Formula  Symmetry  Case  Method  Remark  Result
Cu3V4InO12  Im-3  -  PET-OMat-S (machine-learned potential)  -  isotropic shear modulus μ (Hill approximation) 61.55 GPa; polycrystalline Young's modulus (Hill) 167.6 GPa; stiffness matrix element C11 303.9 GPa; stiffness matrix element C12 151.2 GPa; stiffness matrix element C44 53.29 GPa; polycrystalline Poisson's ratio ν (Hill average) 0.362
SrB2S4  R-3  -  DFT-PBEsol  -  isotropic shear modulus μ (Hill approximation) 10.40 GPa; polycrystalline Young's modulus (Hill) 27.75 GPa; stiffness matrix element C11 77.64 GPa; stiffness matrix element C12 37.80 GPa; stiffness matrix element C13 11.68 GPa
VNbLi2S4  P-6m2  -  PET-OMat-S (machine-learned potential)  -  isotropic shear modulus μ (Hill approximation) 53.45 GPa; polycrystalline Young's modulus (Hill) 132.6 GPa; stiffness matrix element C11 186.0 GPa; stiffness matrix element C12 73.46 GPa; stiffness matrix element C13 33.69 GPa; stiffness matrix element C33 134.2 GPa
Hg4Zn2SeTe5  Cm  -  Stillinger-Weber (force field)  -  isotropic shear modulus μ (Hill approximation) 16.81 GPa; polycrystalline Young's modulus (Hill) 45.14 GPa; polycrystalline Poisson's ratio ν (Hill average) 0.343; longitudinal wave speed cL in a polycrystal 3.078 km/s; vt (polycrystal) 1.505 km/s; Debye temperature (elastic) 160.6 K
Al2Ga2NP3  P3m1  -  SevenNet-0 (machine-learned potential)  -  isotropic shear modulus μ (Hill approximation) 29.63 GPa; polycrystalline Young's modulus (Hill) 80.13 GPa; stiffness matrix element C11 121.5 GPa; stiffness matrix element C12 78.04 GPa; stiffness matrix element C13 66.56 GPa; stiffness matrix element C33 150.3 GPa
K2PbI4  Imma  -  PET-OMat-S (machine-learned potential)  -  isotropic shear modulus μ (Hill approximation) 6.65 GPa; polycrystalline Young's modulus (Hill) 17.06 GPa; polycrystalline Poisson's ratio ν (Hill average) 0.282; longitudinal wave speed cL in a polycrystal 2.288 km/s; vt (polycrystal) 1.260 km/s; Debye temperature (elastic) 117.7 K
RhZn2Ga  P21/m  -  PET-MAD-S 1.6 (machine-learned potential)  -  isotropic shear modulus μ (Hill approximation) 52.58 GPa; polycrystalline Young's modulus (Hill) 138.1 GPa; polycrystalline Poisson's ratio ν (Hill average) 0.314; longitudinal wave speed cL in a polycrystal 4.633 km/s; vt (polycrystal) 2.415 km/s; Debye temperature (elastic) 334.0 K
ZrPtNi3Pd  Cm  Cm order with 42% unlike pairs  EAM (force field)  -  isotropic shear modulus μ (Hill approximation) 33.02 GPa; polycrystalline Young's modulus (Hill) 93.43 GPa; frequency of the highest optical mode at Γ in the computed cell 372.2 cm⁻¹; energy relative to the ordered R3m structure -11.78 meV per atom; polycrystalline Poisson's ratio ν (Hill average) 0.415; longitudinal wave speed cL in a polycrystal 4.470 km/s
Ba3GeO  Pm-3m  -  DFT-PBEsol  -  isotropic shear modulus μ (Hill approximation) 27.37 GPa; polycrystalline Young's modulus (Hill) 67.40 GPa; stiffness matrix element C11 85.43 GPa; stiffness matrix element C12 19.93 GPa; stiffness matrix element C44 24.28 GPa; polycrystalline Poisson's ratio ν (Hill average) 0.231
Cu2Ag  Cmcm  -  MACE-MPA-0 (machine-learned potential)  -  isotropic shear modulus μ (Hill approximation) 28.18 GPa; polycrystalline Young's modulus (Hill) 77.65 GPa; polycrystalline Poisson's ratio ν (Hill average) 0.378; longitudinal wave speed cL in a polycrystal 3.951 km/s; vt (polycrystal) 1.751 km/s; Debye temperature (elastic) 243.2 K
Gd3ZnO  R-3m  on the lattice of MgGd3O  DFT-PBEsol  -  isotropic shear modulus μ (Hill approximation) 39.52 GPa; polycrystalline Young's modulus (Hill) 97.17 GPa; stiffness matrix element C11 110.2 GPa; stiffness matrix element C12 33.33 GPa; stiffness matrix element C13 35.85 GPa; stiffness matrix element C33 107.8 GPa
Li2CaGeSe4  I-42m  on the lattice of Li2PbGeSe4  DFT-PBEsol  -  isotropic shear modulus μ (Hill approximation) 14.64 GPa; polycrystalline Young's modulus (Hill) 38.31 GPa; stiffness matrix element C11 63.73 GPa; stiffness matrix element C12 14.78 GPa; stiffness matrix element C13 27.97 GPa
Pd2Cu3In3  P-62m  -  MACE-MPA-0 (machine-learned potential)  doubtful: it relaxed to a cell whose proportions differ from the given one's by over 8%  isotropic shear modulus μ (Hill approximation) 16.58 GPa; polycrystalline Young's modulus (Hill) 46.79 GPa; stiffness matrix element C11 107.7 GPa; stiffness matrix element C12 89.02 GPa; stiffness matrix element C13 80.62 GPa; stiffness matrix element C33 87.43 GPa
Cd4PbS5  I4/mmm  -  PET-MAD-S 1.6 (machine-learned potential)  -  isotropic shear modulus μ (Hill approximation) 32.85 GPa; polycrystalline Young's modulus (Hill) 85.21 GPa; stiffness matrix element C11 106.5 GPa; stiffness matrix element C12 51.27 GPa; stiffness matrix element C13 46.99 GPa; stiffness matrix element C33 126.8 GPa
LaGeTe3  P-31m  -  MACE-MPA-0+D3(BJ) (machine-learned potential)  -  isotropic shear modulus μ (Hill approximation) 11.95 GPa; polycrystalline Young's modulus (Hill) 31.41 GPa; stiffness matrix element C11 48.48 GPa; stiffness matrix element C12 16.25 GPa; stiffness matrix element C13 19.61 GPa; stiffness matrix element C33 45.00 GPa
SnMgN2  Cm  -  DFT-PBEsol  -  isotropic shear modulus μ (Hill approximation) 58.38 GPa; polycrystalline Young's modulus (Hill) 151.8 GPa; polycrystalline Poisson's ratio ν (Hill average) 0.300; longitudinal wave speed cL in a polycrystal 6.348 km/s; vt (polycrystal) 3.391 km/s
In3Sc2P5  R-3m  -  MACE-MPA-0 (machine-learned potential)  -  isotropic shear modulus μ (Hill approximation) 33.03 GPa; polycrystalline Young's modulus (Hill) 87.84 GPa; stiffness matrix element C11 138.3 GPa; stiffness matrix element C12 60.52 GPa; stiffness matrix element C13 59.97 GPa; stiffness matrix element C33 135.3 GPa
Ta5W4Mo  P4/mmm  -  PET-OMat-S (machine-learned potential)  -  isotropic shear modulus μ (Hill approximation) 64.82 GPa; polycrystalline Young's modulus (Hill) 178.0 GPa; stiffness matrix element C11 340.1 GPa; stiffness matrix element C12 180.7 GPa; stiffness matrix element C13 180.4 GPa; stiffness matrix element C33 339.3 GPa
NiAu5As  P4/mmm  -  DFT (LDA)  doubtful  isotropic shear modulus μ (Hill approximation) 25.32 GPa; polycrystalline Young's modulus (Hill) 71.72 GPa; polycrystalline Poisson's ratio ν (Hill average) 0.416; longitudinal wave speed cL in a polycrystal 3.378 km/s; vt (polycrystal) 1.279 km/s; Debye temperature (elastic) 167.6 K
Ti3SbTe6  R-3  -  PET-OMat-S (machine-learned potential)  -  isotropic shear modulus μ (Hill approximation) 13.38 GPa; polycrystalline Young's modulus (Hill) 35.38 GPa; stiffness matrix element C11 63.88 GPa; stiffness matrix element C12 19.32 GPa; stiffness matrix element C13 21.88 GPa; stiffness matrix element C33 46.39 GPa
InFe6Si  R-3m  -  PET-OMat-S (machine-learned potential)  -  isotropic shear modulus μ (Hill approximation) 49.74 GPa; polycrystalline Young's modulus (Hill) 132.2 GPa; stiffness matrix element C11 239.2 GPa; stiffness matrix element C12 79.07 GPa; stiffness matrix element C13 65.17 GPa; stiffness matrix element C33 260.3 GPa
Ti3V3CN5  P3m1  -  MACE-MPA-0 (machine-learned potential)  -  isotropic shear modulus μ (Hill approximation) 138.0 GPa; polycrystalline Young's modulus (Hill) 354.0 GPa; stiffness matrix element C11 432.6 GPa; stiffness matrix element C12 161.9 GPa; stiffness matrix element C13 205.1 GPa; stiffness matrix element C33 434.0 GPa
Fe2MnNb3  P4/mmm  -  PET-OMat-S (machine-learned potential)  -  isotropic shear modulus μ (Hill approximation) 59.43 GPa; polycrystalline Young's modulus (Hill) 161.4 GPa; stiffness matrix element C11 279.1 GPa; stiffness matrix element C12 142.2 GPa; stiffness matrix element C13 150.2 GPa; stiffness matrix element C33 263.1 GPa
γ-GeSe  P63mc  -  rev-vdW-DF2  -  isotropic shear modulus μ (Hill approximation) 20.41 GPa; polycrystalline Young's modulus (Hill) 50.16 GPa; stiffness matrix element C11 96.99 GPa; stiffness matrix element C12 32.05 GPa; stiffness matrix element C13 10.91 GPa; stiffness matrix element C33 29.76 GPa
Pd3InSn2Sb6  R-3  -  MACE-MPA-0 (machine-learned potential)  -  isotropic shear modulus μ (Hill approximation) 16.82 GPa; polycrystalline Young's modulus (Hill) 46.48 GPa; stiffness matrix element C11 86.21 GPa; stiffness matrix element C12 52.82 GPa; stiffness matrix element C13 54.91 GPa; stiffness matrix element C33 93.73 GPa
PtPd6  C2/m  on the lattice of Rh6Pt  MACE-MPA-0 (machine-learned potential)  -  isotropic shear modulus μ (Hill approximation) 74.28 GPa; polycrystalline Young's modulus (Hill) 202.8 GPa; polycrystalline Poisson's ratio ν (Hill average) 0.365; longitudinal wave speed cL in a polycrystal 5.028 km/s; vt (polycrystal) 2.319 km/s; Debye temperature (elastic) 320.3 K
HgZn5Se3Te3  P3m1  -  Stillinger-Weber (force field)  -  isotropic shear modulus μ (Hill approximation) 25.62 GPa; polycrystalline Young's modulus (Hill) 67.98 GPa; stiffness matrix element C11 108.7 GPa; stiffness matrix element C12 52.80 GPa; stiffness matrix element C13 42.52 GPa; stiffness matrix element C33 97.86 GPa
In4CdSb4Se  R3m  -  PET-MAD-S 1.6 (machine-learned potential)  -  isotropic shear modulus μ (Hill approximation) 19.36 GPa; polycrystalline Young's modulus (Hill) 50.55 GPa; stiffness matrix element C11 74.38 GPa; stiffness matrix element C12 29.62 GPa; stiffness matrix element C13 25.84 GPa; stiffness matrix element C33 77.73 GPa
CdGaAlSe3Te  P1  -  PET-MAD-S 1.6 (machine-learned potential)  -  isotropic shear modulus μ (Hill approximation) 19.90 GPa; polycrystalline Young's modulus (Hill) 50.27 GPa; polycrystalline Poisson's ratio ν (Hill average) 0.263; longitudinal wave speed cL in a polycrystal 3.557 km/s; vt (polycrystal) 2.017 km/s; Debye temperature (elastic) 220.3 K
Pd5LuGe2  Immm  -  PET-OMat-S (machine-learned potential)  -  isotropic shear modulus μ (Hill approximation) 37.06 GPa; polycrystalline Young's modulus (Hill) 101.7 GPa; polycrystalline Poisson's ratio ν (Hill average) 0.372; longitudinal wave speed cL in a polycrystal 4.210 km/s; vt (polycrystal) 1.898 km/s; Debye temperature (elastic) 246.9 K
Cu4Cr  I4/m  -  MACE-MPA-0 (machine-learned potential)  -  isotropic shear modulus μ (Hill approximation) 37.42 GPa; polycrystalline Young's modulus (Hill) 102.0 GPa; stiffness matrix element C11 163.7 GPa; stiffness matrix element C12 96.82 GPa; stiffness matrix element C13 115.8 GPa; stiffness matrix element C33 131.3 GPa
Zr4Ti4ZnAg3  I4mm  -  SevenNet-l3i5 (machine-learned potential)  -  isotropic shear modulus μ (Hill approximation) 26.42 GPa; polycrystalline Young's modulus (Hill) 73.18 GPa; stiffness matrix element C11 138.1 GPa; stiffness matrix element C12 70.80 GPa; stiffness matrix element C13 99.01 GPa; stiffness matrix element C33 155.3 GPa